{"compound": "La2AsBi", "space_group": "P4/mmm", "method": "MACE-MPA-0 (machine-learned potential)", "elastic constant C44 [GPa]": 25.09, "Poisson's ratio (Hill average)": 0.226, "longitudinal speed of sound in a polycrystal [km/s]": 3.771, "transverse speed of sound in a polycrystal [km/s]": 2.244, "elastic Debye temperature [K]": 229.6}